BiInS3 (Pnma), (001)-oriented surface
functional: r²SCAN+rVV10
specific surface energy: 0.27 J/m^2

ZnPd3Se4 (P-43n), (110) surface
functional: r²SCAN
specific surface energy: 0.79 J/m^2

Ga2Ge3Se (I-4m2), (001)-oriented surface
functional: r²SCAN+rVV10
specific surface energy: 0.89 J/m^2

Sc2O3 (Amm2), (100) surface
functional: r²SCAN
remark: may be polar
specific surface energy: 1.34 J/m^2

marcasite-type osmium diantimonide, (110)-oriented surface
functional: r²SCAN
specific surface energy: 1.41 J/m^2

GeSiB7As7 (Pmm2), (118)-oriented surface
functional: r²SCAN
specific surface energy: 1.38 J/m^2

Ba6N2Se3 (R-3c), (12-32) surface
functional: r²SCAN
specific surface energy: 0.50 J/m^2

Ba4Pb3Ti4Nb4O24 (P-42m), (001) surface
functional: r²SCAN
specific surface energy: 0.86 J/m^2

NaScTi15O32 (Pmm2), (001)-oriented surface
functional: r²SCAN
remark: may be polar
specific surface energy: 0.20 J/m^2

GdYH2O2 (P-4m2), (101)-oriented surface
functional: r²SCAN
remark: may be polar
specific surface energy: 1.14 J/m^2

LiLa3Y3Al3Se14 (P3), (2-1-11)-oriented surface
functional: r²SCAN+rVV10
specific surface energy: 0.73 J/m^2

LaInBiAs (P2_1/m), (11-2)-oriented surface
functional: r²SCAN+rVV10
specific surface energy: 0.67 J/m^2

nickel dioxide (NiO2) (Fd-3m), (111)-oriented surface, non-spin-polarized
functional: r²SCAN
remark: may be polar
specific surface energy: 2.15 J/m^2

Pb3Ta4O13 (R3m), (10-11)-oriented surface
functional: r²SCAN
specific surface energy: 0.96 J/m^2

Li2Al4NbVN8 (P21), (103) surface
functional: r²SCAN
specific surface energy: 1.90 J/m^2

ZrTe2Br5 (C2/m), (111)-oriented surface
functional: r²SCAN+rVV10
specific surface energy: 0.18 J/m^2